Calculated properties

* H-decorated V_O near the interface between the (100) face of orthorhombic Hf0.5Zr0.5O2 and amorphous SiO2, 1.8 Å into the orthorhombic Hf0.5Zr0.5O2 from interface 1: HISS (remark: one site in one model; a metastable level in HSE06; the passivant doesn't stay bonded at the defect; a nearby site is lower; a lower state of another sort isn't counted; includes a wider rearrangement of the stack; its depth differs with its charge; the same calculation in HSE06 missed its lab check) position of the +3/+2 level above the valence-band top of orthorhombic Hf0.5Zr0.5O2 4.83 eV
* O vacancy near the interface of orthorhombic Hf0.5Zr0.5O2(100) on amorphous Al2O3, 2.3 Å into the amorphous Al2O3 from interface 1, at a site bonded to 3 Al: DFT (r2SCAN) (remark: one site in one model; a lower structure may be missing; the same calculation in HSE06 missed its lab check) position of the +2/0 level above the valence-band top of orthorhombic Hf0.5Zr0.5O2 3.29 eV